Calculations on Lu2CCl2 [R-3m] (+1% uniaxial strain along [1-100]) with rev-vdW-DF2 (remark: doubtful) yield a hole mass (harmonic mean over directions) of 0.967 m_e.

With DFT (r2SCAN), we obtain for monoclinic ScVTa2O8 [P2, monoclinic] a mean distance from the V site to its 6 nearest neighbours of 2.035 Å.

With Hartree-Fock, we obtain for orthorhombic InGa3AsSb3 [Amm2, orthorhombic] (on the lattice of InAl3AsSb3) (remark: doubtful) a computed smallest direct gap of 5.846 eV.

With HLE17, we obtain for monoclinic AuI3 [P2_1/c, monoclinic] (remark: doubtful: the gap is so narrow that the bands may be crossed or inverted) a computed smallest direct gap of 0.571 eV.

Calculations on orthorhombic HfTi3SiC2 [Cmcm, orthorhombic] with hybrid DFT (HSE06) yield a volume of 13.2 Å³/atom.

Calculations on Ag2CdSnS2Se2 [Fmm2] with DFT (PBEsol) yield a volume of 25.4 Å³/atom.

With DFT (r2SCAN), we obtain for tetragonal Hf2ReRh [P4/mmm, tetragonal] a density of states within about 0.2 eV of the Fermi level of 0.297 states/eV per atom, a shear modulus (Hill average) of 92.58 GPa, a Young's modulus (Hill average) of 241.9 GPa, an elastic constant C11 of 364.5 GPa, an elastic constant C12 of 144.9 GPa and an elastic constant C13 of 122.4 GPa.

Calculations on rhombohedral Mn2O3 [R-3, rhombohedral] (-2% biaxial strain in the (0001) plane) with DFT (r2SCAN) yield a net moment of 1.60 μB/atom.